DFT results

Task: estimate the HSE06 result for a (11$\bar{2}$0)-oriented BeZnS$_2$ surface (space group Cm) (film thickness 7.2 Å).
Answer: theoretical band-gap energy 4.26 eV

Task: estimate the HSE06 result for the (100) surface of Mg3S2Se (space group Immm) (5.6 Å film).
Answer: theoretical band-gap energy 1.43 eV

Q: What does r2SCAN give for a neutral missing antimony atom (site 1 of 2) in La$_8$Sb$_5$Te (space group I$\bar{4}$) (28-atom supercell)?
A: The avg. 1NN radial relaxation around the defect (+ outward, − inward) is 0.023 Å and the maximum change in position of a host atom is 0.076 Å.

Task: estimate the HSE06 result for the (100) surface of stannite Cu2HgGeS4 (space group I-42m) (10.9 Å film) (remark: doubtful: it includes the strain energy of another functional's geometry).
Answer: surface energy σ 0.87 J/m²

Task: estimate the r2SCAN result for Hg substituting for Ga in Nb2GaC MAX phase (space group P63/mmc) (1 in 8).
Answer: electronic density of states near the Fermi level (within about 0.4 eV) 0.394 states/eV per atom

Task: estimate the r²SCAN+D3(BJ)-ATM+SOC result for a sodium-for-indium substitution in phi-AgIn$_2$ (space group I4/mcm) (1 in every 16 substituted).
Answer: electronic density of states near the Fermi level (within about 0.4 eV) 0.369 states/eV per atom

Q: What does PBEsol give for a (110)-oriented Zr$_5$VRu$_4$ surface (space group P4/mmm) (film thickness 6.8 Å) (remark: doubtful)?
A: The net magnetic moment μ is 0.13 Bohr magnetons per atom.

Q: What does SevenNet-0 (machine-learned potential) give for YSc$_2$N (space group R$\bar{3}$m)?
A: The elastic constant C$_{44}$ is 14.58 GPa, the Hill-averaged Poisson ratio is 0.356, the longitudinal sound velocity v$_l$ (polycrystalline) is 5.427 km s⁻¹, the transverse elastic wave velocity in the polycrystal is 2.563 km s⁻¹ and the θ$_D$ from the mean sound velocity is 319.0 K.

Task: estimate the LDA result for FeRh4Si2 (space group R-3m).
Answer: electronic density of states near the Fermi level (within about 0.4 eV) 0.626 states/eV per atom, DOS spin polarization near E$_F$ -41.33 % and largest on-site spin moment 3.052 Bohr magnetons

Task: estimate the PBEsol result for Ba$_2$PdPtS$_{12}$ (space group P$\bar{1}$).
Answer: theoretical band-gap energy 1.01 eV

Q: What does HISS give for the (110) surface of MgSc5Ni4 (space group P4/mmm) (4.5 Å film)?
A: The work function Φ is 3.16 eV.

Task: estimate the LDA result for an aluminum-for-silicon substitution in V$_3$C$_2$Si (space group P6$_3$/mmc) (1 in every 8 substituted).
Answer: electronic density of states near the Fermi level (within about 0.4 eV) 0.669 states/eV per atom